DFT results

monoclinic iron(II) pyrophosphate (C2/m, no. 12)
functional: hybrid DFT (HSE06)
calculated energy separation between the highest filled and lowest empty states: 3.720 eV
largest atomic spin magnetic moment: 3.713 μB